{"compound": "Ni₂EuGe₂", "space_group": "I4/mmm", "method": "revPBE", "highest spin moment of any atom [μB]": 6.617}
{"compound": "YScMgO₄", "space_group": "Aem2", "system": "at 6 GPa", "method": "r2SCAN meta-GGA", "mean atomic volume [Å^3/atom]": 11.2}